r2SCAN+rVV10 gives wurtzite GaN with Ca on 4.17% of the cation sites and Nb on 2.08% of the cation sites (stress-free, one quasi-random Ga45Ca2NbN48 cell) (remark: not checked against measurements) a lattice constant a of 3.208 Å and a lattice constant c of 5.202 Å.
RPBE gives Hf2Ni2Sn (P4/mbm) (remark: the lattice has imaginary phonons at 295 K in one or more functionals) a lattice constant a of 7.1416 Å and a lattice constant c of 3.4308 Å.
r2SCAN+rVV10 gives layered hexagonal Al0.75Sc0.25N co-doped with 8.33 cat% Zn and 8.33 cat% Si, held flat (stress-free, Al28Sc12Si4Zn4N48 SQS supercell, one configuration) (remark: not checked against measurements) a lattice constant a of 3.388 Å and a lattice constant c of 4.277 Å.
r2SCAN predicts that Sc-doped layered hexagonal GaN (16.7% of cation sites, layers held flat) (stress-free, Ga40Sc8N48 SQS supercell, one configuration) has a lattice constant a of 3.379 Å and a lattice constant c of 4.640 Å.